Simulation summary

| crystal | space group | case | functional | result |
|---|---|---|---|---|
| W2V2Se3Te5 | #156 | ferromagnetic order | DFT-PBEsol | density of electronic states g(E) within roughly 0.4 eV on either side of the Fermi level 0.387 states/eV per atom; spin polarization P close to the Fermi level -22.26 %; maximum spin magnetic moment on a single atom 0.759 μB |
| GaAlAs2 | #26 | - | PET-OMAD-S (machine-learned potential) | volume 22.8 Å³/atom |
| nickeline (NiAs) | P63/mmc | at 2.5 GPa | PET-MAD-S 1.6 (machine-learned potential) | lowest optical phonon frequency at Γ (imaginary shown as negative) 121.1 cm^-1 |
| SnPbGe2Se4 | #6 | +1.5% equibiaxial strain in (001) | rVV10 | volume 28.0 Å³/atom |
| Ti2TaMo3 | #65 | -1% equibiaxial strain in (001) | DFT-PBEsol | lattice parameter a 3.144 Å; b 4.546 Å; c-axis length 13.10 Å; crystal density 10.01 g/cm^3; ⟨d_NN⟩ 2.676 Å; shortest Mo nearest-neighbour distance 2.652 Å |
| Mn2Fe3PtNi4 | #99 | - | DFT (LDA) | density of electronic states g(E) within roughly 0.2 eV on either side of the Fermi level 0.935 states/eV per atom; spin polarization P close to the Fermi level -38.36 %; maximum spin magnetic moment on a single atom 3.308 μB |
| MgCd3S2Te2 | #156 | same cell size and shape as MgZn3S2Te2 | PBE0 | calculated E_g 1.95 eV |
| TaMoS3Se | #156 | +2% equibiaxial strain in (0001) | PBE+D3(BJ) | strain perpendicular to the (0001) plane -0.565 % |